Computed values

Within r2SCAN meta-GGA, Ta diffusion in Rh (bulk) (remark: this method missed its lab check) is found to have an energy of the substitutional Ta above the most stable state of Ta there of 0.00 eV and an energy of the pair of substitutional Ta and a vacancy on Rh sites above the most stable state of Ta there of 1.70 eV. An O atom (bonded to 2 Ga and 1 Zn; 2.54 Å from the defect) at interstitial H (charge -1; as H on metal; nearest metals Ga at 1.5 Å, Zn at 2.4 Å, Ga at 2.5 Å, Ga at 2.9 Å and Ga at 3.3 Å) in amorphous Ga-Zn oxide (Ga:Zn = 2:1) was studied in LAK on r2SCAN geometries (remark: such values missed their lab check; a learned potential made the glass; usually not the lowest form at this charge), where its quadrupole coupling C_Q of ¹⁷O equals 3.25 MHz. Within r2SCAN+rVV10, the reaction Ta-N + NH3 → Ta-NH2 + H-N of one molecule with one Ta-N bond in a-Ta$_{3}$N$_{5}$ (at one 2.2 Å bond picked for a low transition state and for a low product, with the attacked Ta bonded to 6 N, and the leaving N to 3 Ta at angles of 94° and 172° to the bond) (remark: not checked against measurements; a learned potential made the glass; other bonds change too; the search is unsure in glasses with a metal) is found to have an energy of the molecule beside the bond before it reacts (relative to the free gas and the empty glass) of 0.53 eV. The carbon-germanium pair ($\mathrm{C_{Si}}$–$\mathrm{Ge_{Si}}$) in β-N$_{4}$Si$_{3}$ (#176) (charge -1, spin 1/2, about C1 symmetry, nucleus: N with 2 Si at 1.63 Å, 2.45 Å from the atom with the most spin) was studied in HSE06 hybrid DFT, where its isotropic ¹⁴N hyperfine coupling a equals 17.7 MHz, its axial ¹⁴N hyperfine coupling b (A∥ = a + 2b) equals 1.43 MHz, its quadrupole coupling eQVzz/h of ¹⁴N equals 0.88 MHz, its field-gradient asymmetry η equals 0.82, its net spin on the atom (in its Voronoi cell) equals 0.034 electrons and its net s spin on the atom (in its PAW sphere) equals 0.006 electrons. A Hf atom (in C6H18HfN3; bonded to 3 N, and to C of the surface) of the adsorbed product of the step C-H* + Hf(NMe2)4 → C-Hf(NMe2)3* + HNMe2 on fully H-terminated diamond(111), one H per top-layer C (coverage 1.14 per nm²) was studied in HSE06 ΔSCF on r2SCAN+rVV10 geometries (remark: its lab check passed, but had no case like this; its calibration, in a metal, may not carry over; the product may have lower forms; less sure, as electrons probably drifted into a level that the hole pulls down; less sure for a transition metal in a compound), where its core-level Hf 4f7/2 binding energy (from the vacuum level of the adsorbate-free surface, calibrated to one measured line) equals 19.96 eV. A metal with a share of the trapped electrons at interstitial H (charge -1; with two electrons trapped on metals) in amorphous In-Ga-Zn-O (In:Ga:Zn = 1:3:2) was studied in HSE06 ΔSCF on r2SCAN geometries (remark: not checked against measurements; a learned potential made the glass; some sites include a lasting rearrangement of the glass; most sites are probably less stable than at charge +1), where its scatter (1σ) of the core-level Ga 2p binding-energy shift (over 20 sites where that is Ga) equals 0.30 eV and its scatter (1σ) of the core-level Zn 2p binding-energy shift (over 6 sites where that is Zn) equals 0.28 eV. Within PBEsol ΔSCF on r2SCAN+rVV10 geometries, a C atom (in C5H7O2, which has no bond to the surface; bonded to H and 2 C) of reacted acetylacetone (enol) (split into C5H7O2 (with no bond to the surface) and H (on N)) on AlN(10$\bar{1}$0) slab with each top Al terminated by a single NH$_{2}$ and each top N by a single H (coverage 1.08 per nm²) (remark: its lab check passed, but had no case like this; other products may be lower) is found to have a core-level C 1s binding energy (from the vacuum level of the adsorbate-free surface, calibrated to one measured line) of 288.10 eV. the reaction Ru(cymene)(chd)* → Ru(chd)* + cymene* on Ru(0001) precovered with 3.8 NH per nm² (1.59 nm² cell, chd: 1,3-cyclohexadiene, cymene: p-cymene) was studied in harmonic transition-state theory on rev-vdW-DF2 (remark: this method missed its lab check on clean surfaces' barriers; DFT didn't follow the whole path; the saddle is mainly another motion than the bond's breaking; may be too fast, as any rise to the separated fragments isn't counted), where its log10 of the forward rate constant in s⁻¹ (200 °C) equals 3.3, its log10 of the forward rate constant in s⁻¹ (300 °C) equals 4.9 and its log10 of the forward rate constant in s⁻¹ (400 °C) equals 6.0. An O atom (bonded to 3 Al at 1.83 to 2.13 Å and 1 In at 2.36 Å; 2.3 Å from the defect's centre; 2.0 Å into the amorphous Al2O3 from the interface) at an O vacancy (charge 0; 1.2 Å into the amorphous Al2O3 from the interface) in a stack of Al$_{2}$O$_{3}$ on In$_{3}$GaZn$_{2}$O$_{8}$ (both amorphous) was studied in HSE06 ΔSCF (remark: atoms' shifts narrowly missed their lab check; one small model of the interface), where its core-level O 1s binding-energy shift (relative to the mean line inside the amorphous Al2O3 without the defect) equals 0.30 eV. Within B3LYP-D4/C-PCM, the transition state in the aqueous cleavage of the Si-C bond of Si(OH)2-CH2 in the ring Si(OH)2CH2(SiH2CH2) (a cluster model of SiC or SiCO) by acid hydrolysis with H3O⁺ (3 further explicit waters, etchant at 1 mol/L, direct path with no adduct; at this point: Si-O forms, Si-C breaks and H transfer) is found to have a Si-C distance (bond to the leaving group) of 2.013 Å, a magnitude of the imaginary frequency of 696 cm-1, a Si-O distance (forming bond) of 3.265 Å and an angle between the forming bond and the bond to the leaving group of 55 degrees. Within DFT (PBEsol), (Ca, Ti)-codoped w-AlN with Ca on 16.7% and Ti on 16.7% of cation sites ((0001) film at -1% biaxial strain, one quasi-random Al32Ca8Ti8N48 cell, lowest unconstrained path found for polarization reversal in 48 formula units) (remark: not checked against measurements) is found to have a switching barrier of 58.3 meV per formula unit. Within HSE06 hybrid DFT, an As DB with one Al, one Ga and one In back bond near the Al$_{2}$O$_{3}$/As-terminated In$_{0.5}$Ga$_{0.5}$As(001) interface (1.0 Å into the In0.5Ga0.5As from interface 2, the lower As-terminated (001) face of In0.5Ga0.5As against Al2O3, total charge 0, reaction: As-H + HCl → As-Cl + H2) (remark: one path at one site in one model; an end point may not be fully relaxed; the path dips below its end; not checked against measurements) is found to have an energy of the final state relative to the neutral passivated site alone and HCl in the gas of 0.95 eV. The etch step (*CH2)2(*O)SiF + HF(g) + H2O(g) → (*CH2)2SiF2 + *OH + H2O(g) (HF breaking the Si-O back bond, with H2O as the proton's relay; CH2 in place of two of the site's O neighbours) on (101) surface of α-cristobalite SiO$_{2}$ with a single-silanol density of 4.9 nm⁻² (1.63 nm² cell) was studied in HSE06-D3(BJ)//r2SCAN+rVV10 with a CCSD(T) cluster correction (remark: not checked against measurements; a better way to the gas may need less), where its desorption energy of the gaseous product equals 0.61 eV. The etch step (*Si)2(*SiCl)SiCl + Br(g) → Si-Br-Si, with the radical bridging the two atoms whose bond has parted (Br• breaking the Si-Si dimer bond) on silicon (100)-(2×1) with a single chlorine on each dimer atom (1.18 nm² cell) was studied in HSE06-D3(BJ)//r2SCAN+rVV10 (remark: not checked against measurements; without the halogen atom's spin-orbit coupling), where its adsorption energy before reaction (negative if bound) equals -0.22 eV. Within RPBE, a Si dangling bond (backed by three Si) near the interface of Si2N2O on Si(001) (1.0 Å into the Si from interface 2, total charge 0, reaction: Si• + H2O → Si-OH + H) (remark: one path at one site in one model; the bonds that change differ from those named; the released atom ends up bonded, not free; not checked against measurements) is found to have an energy of the transition state relative to the neutral dangling bond alone and H2O in the gas of 1.77 eV and an energy of the final state relative to the neutral dangling bond alone and H2O in the gas of 0.75 eV. C on O's site next to La on Hf's site in HfZrO4 (Pc) (polar orthorhombic phase, Hf and Zr in alternate (001) planes, charge 0, spin 1/2, on the O site with 2 Hf and 2 Zr at a mean 2.19 Å, about C1 symmetry, nucleus: O with 1 C at 1.40 Å, 1 Hf at 2.30 Å and 2 Zr at 2.30 Å, 1.4 Å from the atom with the most spin) was studied in HSE06 hybrid DFT (remark: this charge is never the stable one), where its isotropic ¹⁷O hyperfine coupling a equals -15.0 MHz, its axial ¹⁷O hyperfine coupling b (A∥ = a + 2b) equals -22.7 MHz, its quadrupole coupling eQVzz/h of ¹⁷O equals -7.03 MHz, its field-gradient asymmetry η equals 0.39, its net spin on the atom (in its Voronoi cell) equals 0.133 electrons and its net s spin on the atom (in its PAW sphere) equals 0.002 electrons. The titanium-vacancy pair ($\mathrm{Ti_{Hf}}$–$\mathrm{Vac_{Si}}$) in zircon-type HfO$_{4}$Si (charge -3, spin 1/2, about Cs symmetry, nucleus: Si with 4 O at 1.62 to 1.63 Å, 3.72 Å from the atom with the most spin) was studied in DD-PBE0 on HSE06 geometries, where its net spin on the atom (in its Voronoi cell) equals 0.010 electrons. Within r2SCAN meta-GGA, a free-standing 1.84 nm diameter [110] nanowire of TiN (Fm-3m) (84 atoms per repeat, as Ti42N42) (remark: not checked against measurements; magnetic here, unlike the bulk, perhaps spuriously) is found to have an excess energy over the bulk crystal (0 K) of 0.351 eV/atom and an excess energy per nominal surface area (0 K) of 2.72 J/m². AuNi$_{2}$Sn$_{4}$ (#166) was studied in PBEsol + Boltzmann transport (remark: the same calculation in r2SCAN missed its lab check), where its phonon-limited resistivity at 673 K (along a) equals 19.4 μΩ cm, its phonon-limited resistivity at 673 K (along c) equals 43.0 μΩ cm and its phonon-limited resistivity at 673 K (averaged over directions) equals 23.8 μΩ cm. An O atom (bonded to 3 In and 1 Ga; 3.59 Å from the defect) at interstitial H (charge +1; as a hydroxyl; nearest metals In at 2.4 Å, In at 2.6 Å, In at 2.6 Å, In at 2.8 Å and In at 2.9 Å) in amorphous indium gallium oxide with an atomic In:Ga ratio of 3:1 was studied in r2SCAN meta-GGA (remark: not checked against measurements; a learned potential made the glass; without the cell's charged background, about 0.2 eV higher per unit of positive charge; with the core hole its sign may differ), where its initial-state O 1s binding-energy shift (relative to its element's mean in the defect-free film) equals 0.27 eV and its initial-state O 1s binding-energy shift (relative to the same atom without the defect) equals 0.25 eV. Within rev-vdW-DF2//r2SCAN+rVV10, the etch step (*GeH)(*Si)2SiH + Cl2(g) → (*Si)2SiHCl + *GeHCl (Cl2 breaking the Si-Ge dimer bond) on hydrogen-passivated Si$_{0.5}$Ge$_{0.5}$(100)-2×1 surface with a single H bonded to every dimer atom (at the Si that starts bonded to H at 1.49, Si at 2.35, Si at 2.36 and Ge at 2.46 Å, whose 2.46 Å bond breaks, 1.22 nm² cell) (remark: not checked against measurements; one random arrangement of the alloy) is found to have an adsorption energy before reaction (negative if bound) of -0.28 eV and a reaction energy (from the separated reactants to the product, at the best site found) of -3.20 eV. The lanthanum-copper pair ($\mathrm{La_{Al}}$–$\mathrm{Cu_{i}}$) in corundum (Al$_{2}$O$_{3}$) (charge 0, spin 1/2, about C1 symmetry, nucleus: O with 3 Al at 1.77 to 1.87 Å and 1 La at 2.18 Å, 2.38 Å from the atom with the most spin) was studied in HSE06 hybrid DFT (remark: this charge is never the stable one), where its isotropic ¹⁷O hyperfine coupling a equals -97.1 MHz, its axial ¹⁷O hyperfine coupling b (A∥ = a + 2b) equals -10.6 MHz, its quadrupole coupling eQVzz/h of ¹⁷O equals 3.37 MHz, its field-gradient asymmetry η equals 0.75, its net spin on the atom (in its Voronoi cell) equals 0.082 electrons and its net s spin on the atom (in its PAW sphere) equals 0.010 electrons. adsorbed SiH$_{3}$N(CH$_{3}$)$_{2}$ splitting into adsorbed N(CH$_{3}$)$_{2}$ and adsorbed SiH$_{3}$ on the Si-terminated (111) facet of CoSi$_{2}$, precovered with 6.3 CH$_{2}$CHCH$_{2}$ nm⁻² (1.12 nm² cell) was studied in harmonic transition-state theory on r2SCAN+rVV10//rev-vdW-DF2 (remark: the same calculation in rev-vdW-DF2 missed its lab check on clean surfaces' barriers; the barrier may be too high, as the path starts above the reactants' lowest state; the surface itself rearranges; the layer rearranges into a higher form than its reference, and a lower one may exist; the search may have missed a lower arrangement of the layer; the barrier may be too low, as DFT didn't follow the whole path; a lower path may have been missed; may be too fast, as any rise to the separated fragments isn't counted), where its log10 of the reaction probability per collision from the gas (300 °C, if the layer doesn't block it) equals -71.2. Within DFT (PBEsol), the solute Sb on the (111) surface of Cu (#225) (unreconstructed, with the B step (close-packed, with a triangular microfacet), on the vicinal (332) surface with terraces 11.7 Å wide, one Sb per 7.6 Å of step, with Sb attached to the step as an adatom) (remark: converged only to about 0.04 eV) is found to have a change in the work function from the clean surface's of 0.04 eV.